We ran r2SCAN+U on NbV3O8 (Amm2) and found that its density is 4.92 g/cm³ and its energy above competing phases is 7 meV/atom.
When In1 Li2 Pt1 (F4̄3m) is calculated with r²SCAN, the density is 8.49 g/cm³, the energy above competing phases is -48 meV/atom, the cohesive energy is 3.44 eV/atom and the states at Fermi level is 0.34 per eV per atom.
We ran r²SCAN on Y2Ni2Ga (Immm) and found that its density is 6.60 g/cm³, its energy above competing phases is -11 meV/atom, its cohesive energy is 4.63 eV/atom and its states at Fermi level is 0.57 per eV per atom.
We ran r²SCAN on Fe3 Ni8 (P4/mmm) and found that its density is 8.84 g/cm³, its energy above competing phases is 0 meV/atom, its cohesive energy is 4.78 eV/atom and its states at Fermi level is 0.57 per eV per atom.
We ran r²SCAN on Mg1 O3 Sn2 (R3̄) and found that its density is 4.31 g/cm³, its energy above competing phases is 165 meV/atom and its cohesive energy is 4.56 eV/atom.
When Ga2 Hg1 S2 (R3̄m) is calculated with vdW-DF3-opt2, the density is 5.55 g/cm³ and the energy above competing phases is 26 meV/atom.
We ran vdW-DF-cx on SbTeSe2 (P1) and found that its density is 5.72 g/cm³ and its energy above competing phases is 111 meV/atom.
When Mo2 Pd3 (C2/m) is calculated with r²SCAN, the density is 11.35 g/cm³, the energy above competing phases is 76 meV/atom, the cohesive energy is 4.71 eV/atom and the states at Fermi level is 0.84 per eV per atom.
When S3 Sc4 Se2 (C2/m) is calculated with r²SCAN, the density is 3.92 g/cm³, the energy above competing phases is 22 meV/atom, the cohesive energy is 5.43 eV/atom and the states at Fermi level is 0.42 per eV per atom.
We ran r2SCAN+rVV10 on Al3 Mn1 Ta2 (R3̄m) and found that its density is 9.11 g/cm³, its energy above competing phases is -31 meV/atom, its cohesive energy is 5.59 eV/atom and its states at Fermi level is 0.50 per eV per atom.
We ran r²SCAN on C11b WSi₂ and found that its density is 9.90 g/cm³, its energy above competing phases is -101 meV/atom, its cohesive energy is 6.08 eV/atom and its states at Fermi level is 0.06 per eV per atom. Experiment gives WSi2 (I4/mmm) a density of 9.8 g/cm³.
We ran GGA-PBEsol on Co1 P1 Se1 (Pbca) and found that its density is 6.56 g/cm³ and its energy above competing phases is -49 meV/atom. As measured, Co1 P1 Se1 (Pbca) has a density of 6.39 g/cm³ (pararammelsbergite type, 298 K, X-ray density).
When B2 Ca1 O6 Sn1 (R3̄) is calculated with r2SCAN+rVV10, the density is 4.21 g/cm³, the energy above competing phases is -15 meV/atom and the cohesive energy is 6.22 eV/atom. In experiments on it, the density is 4.2 g/cm³ (nordenskioldine, dolomite type, measured specific gravity).
When Ho2Pd3Al9 (Cmcm) is calculated with r²SCAN, the density is 6.30 g/cm³, the energy above competing phases is 14 meV/atom and the states at Fermi level is 0.50 per eV per atom.
When Ga1 Pd1 Y1 (Pnma) is calculated with r²SCAN, the density is 7.49 g/cm³, the energy above competing phases is -44 meV/atom, the cohesive energy is 4.63 eV/atom and the states at Fermi level is 0.56 per eV per atom.
We ran r²SCAN on Ag1 O4 P1 Zn1 (P6₃) and found that its density is 4.84 g/cm³, its energy above competing phases is 29 meV/atom and its cohesive energy is 4.48 eV/atom.